Simulation summary

Compound & System & Theory & Remark & log₁₀ of the Arrhenius prefactor for desorption of the gaseous reaction product, in s⁻¹, at 250 °C & log10 of the rate coefficient for desorption of the gaseous product in s⁻¹ at 250 °C \\
\hline
amorphous SiO$_2$ with 4.1 OH/nm² & reaction [C4H9O3P]H* + Hf(MeCp)2Me(OMe) → [C4H9O3P]Hf(MeCp)2(OMe)* + CH4 (Hf(MeCp)2Me(OMe) = methoxo(methyl)bis(methylcyclopentadienyl)hafnium) at a full inhibitor layer of butylphosphonic acid (bound by BuPO3H2 + OH* → PC4H10O3* + H2O; 3.4 per nm²), 10 Pa gas pressure, 1.45 nm² cell & transition-state theory on r2SCAN+rVV10 & not checked against measurements; a spectator ligand has slipped on or left its metal; one patch of a glass that a learned potential made; the separated products may be too high; the slab has a lower form; with estimated vibrations & 13.8 & 6.2 \\